With r2SCAN+rVV10, we obtain for C₇H₆ClFN₂S (space group P1̄, triclinic) a C–Cl nearest-neighbor distance of 1.73 Å.

Calculations on vanadium silicide (V₅Si₃) (space group I4/mcm, tetragonal) with r²SCAN yield a NN Si–Si separation of 2.35 Å, a NN V–V separation of 2.35 Å and a V–Si nearest-neighbor distance of 2.47 Å.

With r2SCAN+rVV10, we obtain for bismuth gold sulfide (BiAuS₂) (space group P1, triclinic) an Au–S nearest-neighbor distance of 2.28 Å and a Bi–S nearest-neighbor distance of 2.60 Å.

Calculations on Fr2Na2IrO4 (space group C2/m) with r²SCAN yield an Ir–O nearest-neighbor distance of 1.91 Å, a Na–O nearest-neighbor distance of 2.38 Å and a Fr–O nearest-neighbor distance of 2.98 Å.

Calculations on Cs₂RbGe₂Br₇ (space group C2/m, monoclinic) with r2SCAN+rVV10 yield a Ge–Br nearest-neighbor distance of 2.58 Å, a Cs–Br nearest-neighbor distance of 3.57 Å and a Rb–Br nearest-neighbor distance of 3.81 Å.

Calculations on Rb4As2O7 (space group C2) with r²SCAN yield an As–O nearest-neighbor distance of 1.67 Å and a Rb–O nearest-neighbor distance of 2.73 Å.

With r²SCAN, we obtain for Si₂N₃H (space group Cmc2₁, orthorhombic) a N–H nearest-neighbor distance of 1.02 Å and a Si–N nearest-neighbor distance of 1.72 Å.

Calculations on intermetallic BaSr₂Ca (space group Pmmm, orthorhombic) with r²SCAN yield a Sr–Ca nearest-neighbor distance of 4.08 Å and a Ba–Sr nearest-neighbor distance of 4.27 Å.